Computed values

aqueous [Ru(C3H4N2)2(H2O)4]²⁺, octahedral, singlet, ligand bound by 2 ring N, protonated at ring N ×2; ligand, in any protonation state: pyrazole by B3LYP-D4/C-PCM with 12 explicit outer waters => mean bond length from Ru to the ligand's ring N 2.030 Å, mean bond length from Ru to water 2.164 Å, number of hydrogen bonds donated to the outer waters 10, number of hydrogen bonds accepted from the outer waters 3